formula	symmetry	system	functional	remark	smallest-magnitude principal value of the ²⁹Si hyperfine tensor [MHz]	middle principal silicon-29 HFC value by magnitude [MHz]	largest-magnitude principal value of the ²⁹Si hyperfine tensor [MHz]
4H-carborundum	No. 186	(V<sub>C</sub>–V<sub>C</sub>) defect complex, 4H polytype, charge -1, spin 1/2, on the quasi-cubic site of C and the quasi-cubic site of C, about C1 symmetry, nucleus: Si with 3 C at 1.87 to 1.93 Å, 3.12 Å from the atom with the most spin	hybrid DFT (HSE06)	the isotropic part lacks core polarization	-95.3	-98.9	-127
diamond cubic elemental silicon	No. 227	Ca<sub>i</sub> defect, charge +1, spin 1/2, about C3v symmetry, nucleus: Si with 4 Si at 2.31 to 2.51 Å and 1 Ca at 2.55 Å, 2.55 Å from the atom with the most spin	hybrid DFT (HSE06)	probably depends on the cell's size; the isotropic part lacks core polarization	-116	-116	-123
α-quartz SiO2	P3221	interstitial O, charge +1, spin 1/2, about C1 symmetry, nucleus: Si with 4 O at 1.58 to 1.77 Å, 2.65 Å from the atom with the most spin	hybrid DFT (HSE06)	the isotropic part lacks core polarization	11.2	12.9	13.6
β-Si3N4	P63/m	Zr on Si's site, charge -1, spin 1/2, about Cs symmetry, nucleus: Si with 4 N at 1.65 to 1.75 Å, 3.06 Å from the atom with the most spin, mean of 2 alike	hybrid DFT (HSE06)	the isotropic part lacks core polarization	-49.0	-49.3	-57.0